Cu2MnIn (space group Fm-3m) was studied in r2SCAN meta-GGA, where its net spin moment equals 1.0 μ_B/atom. When it is measured, the saturation moment per atom is 1 μB.
SrTl2Pb (space group P4/mmm, tetragonal) was studied in DFT (PBEsol), where its net spin moment equals 0.0 μ_B/atom.
Li3Ir2Pd (space group P-6m2, hexagonal) was studied in r2SCAN meta-GGA, where its net spin moment equals 0.0 μ_B/atom.
LiCu2P2 (space group I4/mmm, tetragonal) was studied in r2SCAN meta-GGA, where its net spin moment equals 0.0 μ_B/atom.
alpha2-Au3Zn was studied in r2SCAN+rVV10, where its net spin moment equals 0.0 μ_B/atom.
Within r2SCAN meta-GGA, LaTiSn3 (space group P63/mmc, hexagonal) is found to have a net spin moment of 0.0 μ_B/atom.
Zr5ZnSb3 (space group P63/mcm) was studied in r2SCAN meta-GGA, where its net spin moment equals 0.0 μ_B/atom.
(C4H5O2N3)(NH3) (space group P1, triclinic) was studied in HSE06+D3, where its net spin moment equals 0.0 μ_B/atom.
PbBeF4 (space group I41/a, tetragonal) was studied in r2SCAN meta-GGA, where its net spin moment equals 0.0 μ_B/atom.
Ba2CuP2 (space group C2/m, monoclinic) was studied in r2SCAN+rVV10, where its net spin moment equals 0.0 μ_B/atom.
Within r2SCAN meta-GGA, SrPd2Ag3 (space group Amm2, orthorhombic) is found to have a net spin moment of 0.0 μ_B/atom.
YRhH3 (space group Pm-3m, cubic) was studied in DFT (PBE), where its net spin moment equals 0.0 μ_B/atom.
Within DFT (PBE), Mg2Zr2S5 (space group P-3m1, trigonal) is found to have a net spin moment of 0.0 μ_B/atom.
Within r2SCAN+rVV10, Na4Mg4Bi3Sb (space group Pmc21, orthorhombic) is found to have a net spin moment of 0.0 μ_B/atom.
Within r2SCAN+rVV10, As4SeS4 (space group C2/c, monoclinic) is found to have a net spin moment of 0.0 μ_B/atom.
La4BiO4(SO4)(OH)S2 (space group Cc, monoclinic) was studied in r2SCAN meta-GGA, where its net spin moment equals 0.0 μ_B/atom.
Mg3Cu2Sn3 (space group Cmmm, orthorhombic) was studied in r2SCAN meta-GGA, where its net spin moment equals 0.0 μ_B/atom.
Within r2SCAN meta-GGA, HfZrNi (space group Fmmm) is found to have a net spin moment of 0.0 μ_B/atom.
Within r2SCAN+D4, LaO(IO3) (space group Cc, monoclinic) is found to have a net spin moment of 0.0 μ_B/atom.
Within r2SCAN+rVV10, Ba2As (space group R-3m, rhombohedral) is found to have a net spin moment of 0.3 μ_B/atom.
Tm(OH)2Cl (space group P21/m, monoclinic) was studied in vdW-DF-cx (remark: 4f moments left out), where its net spin moment equals 0.0 μ_B/atom.
Within r2SCAN meta-GGA, Li3PtSi (space group P63/mmc, hexagonal) is found to have a net spin moment of 0.0 μ_B/atom.
ZnPO3I (space group P21) was studied in r2SCAN+rVV10, where its net spin moment equals 0.0 μ_B/atom.
TiTcOsSb (space group P4/nmm) was studied in r2SCAN+rVV10, where its net spin moment equals 0.0 μ_B/atom.
Au2HgTl2Bi (space group R3m) was studied in r2SCAN meta-GGA, where its net spin moment equals 0.0 μ_B/atom.
Within r2SCAN meta-GGA, BaCeF6 (space group R-3) is found to have a net spin moment of 0.0 μ_B/atom.
Within DFT (PBEsol), Cs2LiAlAs2 (space group Ibam, orthorhombic) is found to have a net spin moment of 0.0 μ_B/atom.
Within r2SCAN+D4, HfTe4Cl6 (space group P-1, triclinic) is found to have a net spin moment of 0.0 μ_B/atom.
Pd2AgCd (space group I4/mmm, tetragonal) was studied in DFT (PBEsol), where its net spin moment equals 0.0 μ_B/atom.
Within r2SCAN meta-GGA, CaRh (space group Pnma, orthorhombic) (remark: the magnetic order is undecided) is found to have a net spin moment of 0.1 μ_B/atom.
Within r2SCAN+rVV10, ScRu3C (space group Pm-3m, cubic) is found to have a net spin moment of 0.0 μ_B/atom.
Within r2SCAN meta-GGA, K4Au2O (space group I4/mmm, tetragonal) is found to have a net spin moment of 0.0 μ_B/atom.